At the HSE06 ΔSCF on r2SCAN geometries level, an O atom (of a hydroxyl; neighbours Ga at 1.87 Å (which has 4 O), Zn at 2.01 Å (4 O); H at 0.969 Å; 0.97 Å from the defect) at interstitial H (charge -1; as a hydroxyl; nearest metals Ga at 2.4 Å, Zn at 2.5 Å, Zn at 2.9 Å, Zn at 2.9 Å and Ga at 3.1 Å) in a-InGaZnO₄ model prepared by cooling at 3 K/ps (remark: a learned potential made the glass; metals trap two of the electrons, and in HSE06 such forms are almost never as stable as charge +1; without the cell's charged background, about 0.2 eV higher per unit of positive charge) shows an O 1s core-level shift (CLS) from the mean O binding energy in the pristine film of 1.80 eV.
According to HSE06 ΔSCF on r2SCAN geometries, an O atom (neighbours Ga at 1.82 Å (which has 4 O), Ga at 1.83 Å (4 O), Zn at 2.11 Å (4 O)) in In-Ga-Zn oxide (amorphous, 1:3:2 metal atomic ratio) (pristine structure from quench run 2) (remark: not checked against measurements; a learned potential made the glass) has an O 1s core-level shift (CLS) from the mean O binding energy in the pristine film of -0.02 eV.
At the r2SCAN ΔSCF level, an O atom (of a hydroxyl; neighbours Ga at 1.88 Å (which has 4 O), Zn at 2.07 Å (5 O), Zn at 2.27 Å (5 O); H at 1.001 Å; 1.0 Å from the defect) at interstitial H (charge +1; as a hydroxyl; nearest metals Ga at 2.2 Å, Zn at 2.4 Å, Zn at 2.5 Å, Zn at 2.6 Å and Ga at 2.7 Å) in amorphous Ga-Zn-O with Ga:Zn = 1:1 (remark: a learned potential made the glass; without the cell's charged background, about 0.2 eV higher per unit of positive charge) shows an O 1s core-level shift (CLS) from the mean O binding energy in the pristine film of 1.88 eV.
At the HSE06 ΔSCF on r2SCAN geometries level, an O atom (neighbours Ga at 1.82 Å (which has 4 O), Ga at 1.84 Å (5 O), Ga at 1.85 Å (4 O)) in Ga₂O₃ with an amorphous structure (pristine structure from quench run 1) (remark: not checked against measurements; a learned potential made the glass) shows an O 1s core-level shift (CLS) from the mean O binding energy in the pristine film of 0.51 eV.
According to HSE06 ΔSCF, an O atom (bonded to 2 Si at 1.65 to 1.66 Å with an angle of 149°; 4.1 Å from the defect's centre; 0.2 Å into the Si0.75Ge0.25 from the interface) at interstitial H (charge -1; 0.5 Å into the Si0.75Ge0.25 from the interface) in a stack of film of SiO₂ on (001) Si₀.₇₅Ge₀.₂₅ fully strained to Si (remark: atoms' shifts narrowly missed their lab check; one small model of the interface; the alloy is an ordered stand-in; includes this model's interface dipole) has an O 1s binding energy shift relative to the average inside the defect-free amorphous SiO₂ of -1.58 eV.
According to PBEsol ΔSCF on r2SCAN+rVV10 geometries, an O atom (bonded to C, and to Al of the surface) of intact adsorbed CoCp(CO)2 on non-crystalline Al₂O₃ carrying 7.2 fluorine atoms per nm² of surface (adsorbate coverage of 0.90 per nm²) (remark: not checked against measurements; one small patch, and a learned potential made the glass; the surface is metastable, as it has a lower form; a bond of the surface opens) has a core-level O 1s binding-energy shift (relative to O bonded to C in gaseous CoCp(CO)2) of 1.03 eV.
At the r2SCAN ΔSCF level, the Sc vacancy in cubic Sc₂O₃ (charge -3, on the Sc site with 6 O at 2.12 Å, atom: O with 3 Sc at 1.97 to 2.08 Å, 2.4 Å from the defect) (remark: such values missed their lab check) shows an O 1s XPS chemical shift relative to the defect-free host of -1.37 eV, an initial-state component of the oxygen 1s XPS chemical shift, referenced to the defect-free host of -1.32 eV and a ΔEB(O 1s) due to final-state effects (vs. the pristine host) of -0.05 eV.
According to r2SCAN ΔSCF, Mg on Hf's site next to interstitial H in monoclinic HfO2 (space group P21/c) (charge -1, atom: O with 1 H at 0.99 Å, 2 Hf at 2.13 to 2.23 Å and 1 Mg at 2.25 Å, 1.0 Å from the defect) (remark: such values missed their lab check) has an oxygen 1s core-electron binding energy minus its value at the same site in the defect-free lattice of 1.30 eV, an O 1s core-level shift with respect to the site-averaged pristine bulk value of 1.05 eV, an initial-state term of ΔEB(O 1s) (defective minus perfect crystal, same site) of 0.63 eV and a core-hole screening component of the oxygen 1s XPS chemical shift vs. the same crystallographic site in the defect-free crystal of 0.67 eV.
According to RPBE ΔSCF on r2SCAN+rVV10 geometries, an O atom (in C4H11OSi; bonded to C and Si) of reacted SiMe3(OEt) (split into C4H11OSi (on Ru) and CH3 (on Ru)) on clean Ru(0001) (adsorbate coverage of 0.99 per nm²) (remark: not checked against measurements; other products may be lower) has a core-level O 1s binding-energy shift (relative to O bonded to C and Si in gaseous SiMe3(OEt), after adding the adsorbate-free surface's work function) of -1.12 eV.
At the LAK ΔSCF on r2SCAN geometries level, an O atom (of a hydroxyl; neighbours Zn at 2.02 Å (which has 4 O), In at 2.16 Å (5 O), In at 2.34 Å (6 O); H at 1.010 Å; 1.01 Å from the defect) at interstitial H (charge +1; as a hydroxyl; nearest metals Zn at 2.4 Å, Zn at 2.6 Å, Zn at 2.6 Å, In at 2.7 Å and In at 2.8 Å) in amorphous In-Zn-O with In:Zn = 1:2 (remark: a learned potential made the glass; without the cell's charged background, about 0.2 eV higher per unit of positive charge) shows an O 1s core-level shift (CLS) from the mean O binding energy in the pristine film of 1.63 eV.
According to HSE06 ΔSCF, an O atom (bonded to 1 H at 0.98 Å, 1 Ga at 1.85 Å and 1 In at 2.29 Å; bonded to the added H; 2.0 Å into the amorphous InGaZnO4 from the interface) at an O vacancy with added H (charge +3; 1.2 Å into the amorphous InGaZnO4 from the interface) in a stack of amorphous SiO2 on amorphous InGaZnO4 (remark: atoms' shifts narrowly missed their lab check; one small model of the interface; includes a wider rearrangement of the stack; atoms move off their sites; the passivant doesn't stay bonded at the defect) has a ΔEB(O 1s) relative to the same atom in the defect-free system of 2.20 eV.
At the PBEsol ΔSCF on HSE06 geometries level, an O atom (bonded to 2 Si at 1.59 to 1.77 Å with an angle of 157°; 3.6 Å from the defect's centre; 1.9 Å into the amorphous SiO2 from the interface) at an O dangling bond (backed by one Si) (charge -1; 2.6 Å into the amorphous SiO2 from the interface) in a stack of SiO₂/Si(001) (model 2) (remark: atoms' shifts narrowly missed their lab check; one small model of the interface) shows a ΔEB(O 1s) relative to the same atom in the defect-free system of -2.01 eV, an O 1s chemical shift due to initial-state effects, relative to the same atom in the defect-free system of -1.75 eV and a screening part of the defect-induced O 1s core-level shift (same atom, with vs. without the defect) of -0.26 eV.